Computed values

When SrPdIn₅ (space group P4/mmm) is calculated with r2SCAN meta-GGA, the bulk modulus is 53 GPa.
We ran r²SCAN+rVV10 on ordered Ba₂Ge₀.₅Si₀.₅S₄ (space group Pmc2₁) and found that its 44 component of the elastic stiffness tensor in Voigt notation is 14.0 GPa, its 55 component of the elastic stiffness tensor in Voigt notation is 23.8 GPa and its 66 component of the elastic stiffness tensor in Voigt notation is 8.8 GPa.
When LiCu₅I₆ (space group P3m1) is calculated with r²SCAN+rVV10, the Bader volume averaged over Li sites is 3.5 Å³, the Bader volume averaged over Cu sites is 15.1 Å³ and the Bader volume averaged over I sites is 40.4 Å³.
When phenakite-type LiZnPO₄ is calculated with r2SCAN meta-GGA, the 15 component of the elastic stiffness tensor in Voigt notation is -0.8 GPa.
We ran r2SCAN meta-GGA on CaAu6Al4 (space group P-6m2) and found that its absorptive part of the interband relative permittivity at 3 eV is 9.9 and its absorptive part of the interband relative permittivity at 5 eV is 4.7.
When HfZrAgAu (space group P4mm) is calculated with r2SCAN meta-GGA, the absolute value of eQV_zz/h at the zirconium nucleus is 20.4 MHz, the highest NQR transition frequency for Zr is 6.11 MHz, the Vzz(Ag) is -4.10 ×10²¹ V/m² and the Ag quadrupolar asymmetry parameter ηQ is 0.00.
When HfMnRh₆ (space group P4/mmm) is calculated with r2SCAN meta-GGA, the largest sphere-integrated spin magnetic moment is 3.81 μ_B.
We ran r2SCAN meta-GGA on Sc₅MgZn₆ (space group Immm) and found that its 44 component of the elastic stiffness tensor in Voigt notation is 71.0 GPa, its 55 component of the elastic stiffness tensor in Voigt notation is 27.2 GPa and its 66 component of the elastic stiffness tensor in Voigt notation is 73.6 GPa.